Simulation summary

Calculations on the reaction PH2* → PH* + H* (decomposition of an adsorbed fragment; the group's H moves to a surface Si atom that is two bonds from its site, and its P atom bonds to a surface Si atom that is bonded to its site) at the two atoms of one dimer (Si-PH2 and Si-H) on otherwise uncovered Si(001)-2×1 surface, one Ge atom buried just below the reacting site (2.36 nm² cell) with r²SCAN+rVV10 (remark: a bare dimer is flat rather than buckled in some state) yield a zero-point correction to the activation barrier of -0.11 eV and a zero-point correction to the reaction energy of 0.00 eV.

Calculations on the reaction HCO* → CH* + O* on Cu(111) with harmonic transition-state theory on r²SCAN+rVV10//rev-vdW-DF2 (remark: the same calculation in rev-vdW-DF2 missed its lab check on barriers) yield a log10 of the forward rate constant in s⁻¹ (200 °C) of -2.6, a log10 of the forward rate constant in s⁻¹ (300 °C) of 0.0, a log10 of the forward rate constant in s⁻¹ (400 °C) of 1.8 and a log10 of the backward rate constant in s⁻¹ (300 °C, per site at unit coverages) of 4.0.

Calculations on the gas-phase dissociation MoCpH(CO)2 → MoCpH(CO) + CO with B2GP-PLYP-D3(BJ)//ωB97X-D3(BJ) (remark: not checked against measurements; a ground state's spin is unsure) yield a bond dissociation energy at 0 K of 2.18 eV.

Calculations on the reaction O-[C3H9Si]* + MoO2Cl2 → O-MoOCl2(O[C3H9Si])* at a full inhibitor layer of chlorotrimethylsilane (bound by SiMe3Cl + H* → SiC3H9* + HCl; 2.7 per nm²) on amorphous Al2O3 with 7.2 OH per nm² (1.11 nm² cell, gas at 10 Pa) with transition-state theory on ωB97M-V//r²SCAN+rVV10 (remark: not checked against measurements; one patch of a glass that a learned potential made; the slab has a lower form; with estimated vibrations) yield a log10 of the rate constant of the reaction from the adsorbed state in s⁻¹ (400 °C) of 1.7.

Calculations on HI* + Br* → HBr* + I* on Mo(110) (6.2 Br/nm² precoverage) (1.12 nm² cell) with r²SCAN+rVV10//rev-vdW-DF2 (remark: not checked against measurements) yield a reaction energy (each species adsorbed separately) of 0.01 eV.

Calculations on CH2CH(ads) → CH2(ads) + CH(ads) on RhSi(011) with Si termination, MnP structure type, axes b < a < c with RPBE//rev-vdW-DF2 yield an activation barrier from the adsorbed reactant of 1.91 eV.

Calculations on the aqueous oxidation of the Ge-Ge bond of GeH(GeH3)(OH)-GeH3 (a cluster model of germanium) by H2O2 (3 further explicit waters, etchant at 1 mol/L, an alternative to the lowest path found, one-step oxidation) with LC-ωPBE-D3(BJ)/SMD//B3LYP-D4 (remark: this method missed its lab check; ωB97M-V's barriers for Ge and SiGe are far above those from measured etch rates) yield a Gibbs energy barrier at 25 °C (largest rise from the reactants or any minimum reached first) of 193.2 kJ/mol.

Calculations on Pca2₁ Hf0.5Zr0.5O2 with 18.8% Ti on the cation sites (stress-free, one quasi-random Hf13Zr13Ti6O64 cell, single domain, axis 1 the long one and 3 along the polarization as counted from fluorite) with DFT (PBEsol) (remark: not checked against measurements) yield a piezoelectric constant e33 of -2.25 C/m², a piezoelectric constant e31 of -3.90 C/m², a piezoelectric constant e32 of -2.68 C/m², a piezoelectric constant e15 of -0.86 C/m² and a piezoelectric constant e24 of 0.75 C/m².

Calculations on a free-standing (100) film of 4 cation layers cut from non-polar orthorhombic (Pbcn) ZrO2 (indexed on a 5.0 × 5.6 × 5.2 Å cell, bare) with LDA on r²SCAN+rVV10 geometries (remark: not checked against measurements; the Pbcn crystal isn't quite a minimum; the film left that phase as it relaxed, and what it became depends on the search) yield an excess energy per surface area (mean of both faces, relative to the crystal) of 1.580 J/m², an energy relative to the bulk monoclinic (P21/c) phase of 915.8 meV per cation and a magnitude of the difference between its faces' vacuum levels of 0.00 eV.

With ωB97M-V without VV10//ωB97X-D3(BJ), we obtain for gaseous GaI3 (name: gallium triiodide) a dipole moment of 0.01 D.

Calculations on the initial uptake of tricarbonyl(trimethylenemethane)ruthenium after the inhibitor acetic acid (100 Pa; a layer with a one-molecule gap in each cell wherever it stays) on amorphous Si3N4 with 4.3 NH2 and 4.3 NH per nm² versus amorphous SiO2 with 4.1 OH per nm² (precursor at 10 Pa) with transition-state theory on optB88-vdW//r²SCAN+rVV10 (no better than guessing on published processes) (remark: r2SCAN+rVV10 missed its lab check on sticking probabilities; first steps on ideal surfaces, not a film's selectivity; one patch of a glass that a learned potential made; the limits are for a further step that takes 1 s or no time; the reference surface relaxed to a lower form; the slab has a lower form; this approach missed its lab check on selectivity; uptake on Si3N4 may be too low) yield a lower limit of log10 of the uptake rate on Si3N4 over that on SiO2 (150 °C) of -2.5 and a upper limit of log10 of the uptake rate on Si3N4 over that on SiO2 (150 °C) of -0.4.

With RPBE//r²SCAN+rVV10, we obtain for the reaction 1/2 H2(g) → H(surface) on initially bare RuAl(110), after adsorbing 4.0 H per nm² (1.00 nm² cell) (remark: r2SCAN+rVV10 missed its lab check; r2SCAN+rVV10's magnetism here may be an artefact) a mean reaction energy (from zero up to this coverage) of -0.55 eV and a mean reaction energy (from 1.0 per nm² up to this coverage) of -0.57 eV.